First-principles data

[harmonic transition-state theory on RPBE//rev-vdW-DF2] elementary step (CH3)2NNH2* ⟶ CH3N(CH2)NH2* + H* on a Ru(0001) surface precovered with trimethylenemethane, C(CH2)3, at 2.9 nm⁻², 1.02 nm² cell, tmm: trimethylenemethane (remark: the barrier may be too high, as the path starts above the reactants' lowest state; may be too fast, as any rise to the separated fragments isn't counted; the reactant is unbound in this method, so this means little): log10 of the forward rate constant in s⁻¹ at 200 °C = -1.8, log10 of the forward rate constant in s⁻¹ at 300 °C = 0.6, log10 of the forward rate constant in s⁻¹ at 400 °C = 2.4
[harmonic transition-state theory on r²SCAN+rVV10//rev-vdW-DF2] reaction Ir(CH2CHCHCH2)(Cp)* + O* → Ir(CH2CHCHCH2)* + cyclo[CH(O)CHCHCHCH]* on Ir(211) precovered with 7.7 O per nm², surface cell area 1.82 nm² (remark: the same calculation in rev-vdW-DF2 missed its lab check on clean surfaces' barriers; the path's real top is probably higher; only an estimate, as no saddle converged; may be too fast, as any rise to the separated fragments isn't counted): common logarithm of the rate constant of the forward reaction in s⁻¹ per site, at 200 °C and unit coverages = -21.7, common logarithm of the rate constant of the forward reaction in s⁻¹ per site, at 300 °C and unit coverages = -15.5, common logarithm of the rate constant of the forward reaction in s⁻¹ per site, at 400 °C and unit coverages = -11.1
[harmonic transition-state theory on optB88-vdW//rev-vdW-DF2] CH3NC(CH3)NCH* → CH3NC(CH3)NC* + H* on Co(0001) (remark: the same calculation in rev-vdW-DF2 missed its lab check on barriers): log10 of the forward rate constant in s⁻¹ at 200 °C = 1.9, log10 of the forward rate constant in s⁻¹ at 300 °C = 3.7, log10 of the forward rate constant in s⁻¹ at 400 °C = 4.9, common logarithm of the rate constant of the back reaction in s⁻¹ per site, at 300 °C and unit coverages = 1.0
[harmonic transition-state theory on r²SCAN+rVV10//rev-vdW-DF2] the reaction Rh(acac)3* → Rh(acac)2* + acac* on Rh(100), acac: acetylacetonate (remark: the same calculation in rev-vdW-DF2 missed its lab check on barriers; DFT didn't follow the whole path): log10 of the forward rate constant in s⁻¹ at 200 °C = 6.5, log10 of the forward rate constant in s⁻¹ at 300 °C = 7.6, log10 of the forward rate constant in s⁻¹ at 400 °C = 8.4, common logarithm of the rate constant of the back reaction in s⁻¹ per site, at 300 °C and unit coverages = -10.6, log10 of the reactive sticking coefficient at 300 °C = 0.0
[harmonic transition-state theory on r²SCAN+rVV10//rev-vdW-DF2] the reaction Al(C2H5)(Cp)* → Al(C2H5)* + (Cp)* on Al/Cu-terminated θ-CuAl2(101) (remark: the same calculation in rev-vdW-DF2 missed its lab check on barriers): log10 of the forward rate constant in s⁻¹ at 200 °C = 10.2, log10 of the forward rate constant in s⁻¹ at 300 °C = 10.7, log10 of the forward rate constant in s⁻¹ at 400 °C = 11.0, common logarithm of the rate constant of the back reaction in s⁻¹ per site, at 300 °C and unit coverages = 8.9
[harmonic transition-state theory on RPBE//rev-vdW-DF2] reaction Ni(tmeda)Cl* + AlH3Cl* → NiH(tmeda)Cl* + AlH2Cl* on Al-terminated NiAl(100), tmeda: tetramethylethylenediamine: common logarithm of the rate constant of the forward reaction in s⁻¹ per site, at 200 °C and unit coverages = 9.4, common logarithm of the rate constant of the forward reaction in s⁻¹ per site, at 300 °C and unit coverages = 10.0, common logarithm of the rate constant of the forward reaction in s⁻¹ per site, at 400 °C and unit coverages = 10.4, common logarithm of the rate constant of the back reaction in s⁻¹ per site, at 300 °C and unit coverages = 9.1
[harmonic transition-state theory on RPBE//rev-vdW-DF2] step in which adsorbed CH3C(CH)(CH3)NH2 and adsorbed O react to give adsorbed CH3C(C)(CH3)NH2 and adsorbed OH on W(110): common logarithm of the rate constant of the forward reaction in s⁻¹ per site, at 200 °C and unit coverages = -0.4, common logarithm of the rate constant of the forward reaction in s⁻¹ per site, at 300 °C and unit coverages = 2.0, common logarithm of the rate constant of the forward reaction in s⁻¹ per site, at 400 °C and unit coverages = 3.7, common logarithm of the rate constant of the back reaction in s⁻¹ per site, at 300 °C and unit coverages = 6.6
[harmonic transition-state theory on RPBE//rev-vdW-DF2] reaction CH3Br* → CH3* + Br* on Al-terminated D023-ZrAl3(110): log10 of the forward rate constant in s⁻¹ at 200 °C = 11.7, log10 of the forward rate constant in s⁻¹ at 300 °C = 12.0, log10 of the forward rate constant in s⁻¹ at 400 °C = 12.2, common logarithm of the rate constant of the back reaction in s⁻¹ per site, at 300 °C and unit coverages = -4.9, log10 of the reactive sticking coefficient at 300 °C = -2.8
[harmonic transition-state theory on r²SCAN+rVV10//rev-vdW-DF2] the reaction HCHO* → CH2* + O* on Mo(110) precovered with 2.3 (EtCp) per nm², 1.75 nm² cell (remark: the same calculation in rev-vdW-DF2 missed its lab check on clean surfaces' barriers): log10 of the forward rate constant in s⁻¹ at 200 °C = 7.8, log10 of the forward rate constant in s⁻¹ at 300 °C = 8.8, log10 of the forward rate constant in s⁻¹ at 400 °C = 9.4, common logarithm of the rate constant of the back reaction in s⁻¹ per site, at 300 °C and unit coverages = -7.0
[harmonic transition-state theory on RPBE//rev-vdW-DF2] SiH3Cl(ads) → SiH2Cl(ads) + H(ads) on Si-terminated tetragonal MoSi2(112), (CH3)3CN-precovered at 2.4 nm⁻², surface cell area 1.65 nm² (remark: the reactant is unbound in this method, so this means little): log10 of the forward rate constant in s⁻¹ at 200 °C = -0.3, log10 of the forward rate constant in s⁻¹ at 300 °C = 1.6, log10 of the forward rate constant in s⁻¹ at 400 °C = 3.0
[harmonic transition-state theory on optB88-vdW//rev-vdW-DF2] the reaction Ru(Me-amd)2(CO)2* → Ru(CH3NC(CH3)NCH2)(Me-amd)(CO)2* + H* on Al/Ru-terminated RuAl(110), Me-amd: N,N'-dimethylacetamidinate (remark: the same calculation in rev-vdW-DF2 missed its lab check on barriers): log10 of the forward rate constant in s⁻¹ at 200 °C = 9.9, log10 of the forward rate constant in s⁻¹ at 300 °C = 10.5, log10 of the forward rate constant in s⁻¹ at 400 °C = 10.8, common logarithm of the rate constant of the back reaction in s⁻¹ per site, at 300 °C and unit coverages = 2.9, log10 of the reactive sticking coefficient at 300 °C = 0.0
[harmonic transition-state theory on rev-vdW-DF2] reaction Co(CH2CHCH2)(CO)3* → Co(CO)3* + CH2CHCH2* on Si-terminated CoSi2(111) precovered with 5.4 CH3 per nm², surface cell area 1.49 nm² (remark: this method missed its lab check on clean surfaces' barriers; the surface itself rearranges; the barrier may be far too high, as the path may not begin at the reactant's lowest pose; a lower path may have been missed; may be too fast, as any rise to the separated fragments isn't counted): log10 of the forward rate constant in s⁻¹ at 200 °C = -6.1, log10 of the forward rate constant in s⁻¹ at 300 °C = -2.2, log10 of the forward rate constant in s⁻¹ at 400 °C = 0.6
[harmonic transition-state theory on RPBE//rev-vdW-DF2] Br elimination from adsorbed TaBr5 to adsorbed TaBr4 on Al-terminated Al3Ta(110) already carrying 7.2 Br/nm², surface cell area 1.4 nm² (remark: the surface itself rearranges; the layer has a lower arrangement that the search missed; the layer rearranges into a higher form than its reference, and a lower one may exist; may include a further rebuilding of the surface; only an estimate, as no saddle converged; may be too fast, as any rise to the separated fragments isn't counted; the reactant is unbound in this method, so this means little): log10 of the forward rate constant in s⁻¹ at 200 °C = -1.7, log10 of the forward rate constant in s⁻¹ at 300 °C = 0.8, log10 of the forward rate constant in s⁻¹ at 400 °C = 2.6
[harmonic transition-state theory on optB88-vdW//rev-vdW-DF2] SiH3SiH2SiH2* dissociation into SiH3SiH2* + SiH2* on ScSi(010) with a mixed Sc/Si termination (c < a < b) (remark: the same calculation in rev-vdW-DF2 missed its lab check on barriers; an adsorbate has partly split): log10 of the forward rate constant in s⁻¹ at 200 °C = 6.5, log10 of the forward rate constant in s⁻¹ at 300 °C = 7.7, log10 of the forward rate constant in s⁻¹ at 400 °C = 8.5
[harmonic transition-state theory on RPBE//rev-vdW-DF2] decomposition of the HF adsorbate to F and H adatoms on platinum (111): log10 of the forward rate constant in s⁻¹ at 200 °C = 0.8, log10 of the forward rate constant in s⁻¹ at 300 °C = 2.4, log10 of the forward rate constant in s⁻¹ at 400 °C = 3.6, common logarithm of the rate constant of the back reaction in s⁻¹ per site, at 300 °C and unit coverages = 10.2, log10 of the reactive sticking coefficient at 300 °C = -10.4
[harmonic transition-state theory on rev-vdW-DF2] reaction SiH3CH3* → CH3* + SiH3* on Ni-terminated δ-Ni2Si(100) (axes b < a < c) precovered with 13.4 Si per nm², surface cell area 1.05 nm² (remark: this method missed its lab check on clean surfaces' barriers; the surface itself rearranges): log10 of the forward rate constant in s⁻¹ at 200 °C = -4.2, log10 of the forward rate constant in s⁻¹ at 300 °C = -1.5, log10 of the forward rate constant in s⁻¹ at 400 °C = 0.5, common logarithm of the rate constant of the back reaction in s⁻¹ per site, at 300 °C and unit coverages = -12.0, log10 of the reactive sticking coefficient at 300 °C = -13.1
[harmonic transition-state theory on rev-vdW-DF2] reaction AlH(CH3)2* → AlH(CH3)* + CH3* on Al/Rh-terminated RhAl(110) precovered with 5.9 Cl per nm², surface cell area 1.01 nm² (remark: this method missed its lab check on clean surfaces' barriers; a bond is so stretched that an adsorbate may be little more than its pieces; the layer rearranges into a higher form than its reference, and a lower one may exist; it may split as it lands; no saddle, and the path may rise further): log10 of the forward rate constant in s⁻¹ at 200 °C = 8.7, log10 of the forward rate constant in s⁻¹ at 300 °C = 9.3, log10 of the forward rate constant in s⁻¹ at 400 °C = 9.8
[harmonic transition-state theory on optB88-vdW//rev-vdW-DF2] surface reaction Ta(CH3O)5(NH3)(ads) → Ta(CH3OH)(CH3O)4(NH2)(ads) on N-terminated ε-TaN(10-11) (remark: the same calculation in rev-vdW-DF2 missed its lab check on barriers; the barrier may be too low, as DFT didn't follow the whole path; a much lower path may exist): log10 of the forward rate constant in s⁻¹ at 200 °C = -6.5, log10 of the forward rate constant in s⁻¹ at 300 °C = -3.1, log10 of the forward rate constant in s⁻¹ at 400 °C = -0.8, log10(k_rev/s⁻¹) at 300 °C = 1.9
[harmonic transition-state theory on optB88-vdW//rev-vdW-DF2] the reaction Al(iPr-amd)(C2H5)2* → Al(C2H5)2* + iPr-amd* on Al-terminated Ni2Al3(10-11), iPr-amd: N,N'-diisopropylacetamidinate (remark: the same calculation in rev-vdW-DF2 missed its lab check on barriers; no saddle was found on the path): log10 of the forward rate constant in s⁻¹ at 200 °C = 6.3, log10 of the forward rate constant in s⁻¹ at 300 °C = 8.0, log10 of the forward rate constant in s⁻¹ at 400 °C = 9.1, common logarithm of the rate constant of the back reaction in s⁻¹ per site, at 300 °C and unit coverages = 2.5, log10 of the reactive sticking coefficient at 300 °C = 0.0
[harmonic transition-state theory on RPBE//rev-vdW-DF2] reaction Hf(NH3)Cp2* → Hf(NH2)Cp2* + H* on Hf/N-terminated HfN(100) (remark: the barrier may be far too high, as the path may not begin at the reactant's lowest pose; DFT didn't follow the whole path): log10 of the forward rate constant in s⁻¹ at 200 °C = 2.4, log10 of the forward rate constant in s⁻¹ at 300 °C = 4.3, log10 of the forward rate constant in s⁻¹ at 400 °C = 5.6, common logarithm of the rate constant of the back reaction in s⁻¹ per site, at 300 °C and unit coverages = -11.3
[harmonic transition-state theory on rev-vdW-DF2] reaction Rh(CH2CHCH2)(CO)2* → Rh(CO)2* + CH2CHCH2* on Si-terminated MnP-type RhSi(011) (axes b < a < c) precovered with 7.6 Cl per nm², surface cell area 1.58 nm² (remark: this method missed its lab check on clean surfaces' barriers; the layer rearranges into a higher form than its reference, and a lower one may exist; the barrier may be too high, as the path starts above the reactants' lowest state; may be too fast, as any rise to the separated fragments isn't counted): log10 of the forward rate constant in s⁻¹ at 200 °C = 7.0, log10 of the forward rate constant in s⁻¹ at 300 °C = 8.3, log10 of the forward rate constant in s⁻¹ at 400 °C = 9.1
[harmonic transition-state theory on RPBE//rev-vdW-DF2] dissociation of adsorbed Si3H8 into adsorbed SiH3SiHSiH3 and H on the Br-covered, Si-terminated Mo3Si(110) surface (7.4 Br nm⁻²), surface cell area 1.35 nm² (remark: it may split as it lands; the saddle has no imaginary mode on a rigid slab; the reactant is unbound in this method, so this means little): log10 of the forward rate constant in s⁻¹ at 200 °C = -14.0, log10 of the forward rate constant in s⁻¹ at 300 °C = -9.9, log10 of the forward rate constant in s⁻¹ at 400 °C = -7.0
[harmonic transition-state theory on r²SCAN+rVV10//rev-vdW-DF2] SiH3N(CH3)2* → SiH2N(CH3)2* + H*, Co/Si-terminated CoSi(100), 2.6 acac nm⁻² precoverage, 1.56 nm² cell, acac: acetylacetonate (remark: the same calculation in rev-vdW-DF2 missed its lab check on clean surfaces' barriers; it may split as it lands; the energy of spin polarization is rev-vdW-DF2's; the slab's lower magnetic state isn't used; may be too fast, as any rise to the separated fragments isn't counted): log10 of the forward rate constant in s⁻¹ at 200 °C = 10.9, log10 of the forward rate constant in s⁻¹ at 300 °C = 10.7, log10 of the forward rate constant in s⁻¹ at 400 °C = 10.5
[harmonic transition-state theory on r²SCAN+rVV10//rev-vdW-DF2] the reaction Si2H6* → SiH3SiH2* + H* on Ni/Si-terminated NiSi(111) precovered with 1.9 Me-amd per nm², 1.54 nm² cell, Me-amd: N,N'-dimethylacetamidinate (remark: the same calculation in rev-vdW-DF2 missed its lab check on clean surfaces' barriers; an adsorbed state may be short-lived; the layer rearranges into a higher form than its reference, and a lower one may exist; the search may have missed a lower arrangement of the layer; getting through the layer probably has a higher barrier): log10 of the forward rate constant in s⁻¹ at 200 °C = 11.3, log10 of the forward rate constant in s⁻¹ at 300 °C = 11.3, log10 of the forward rate constant in s⁻¹ at 400 °C = 11.3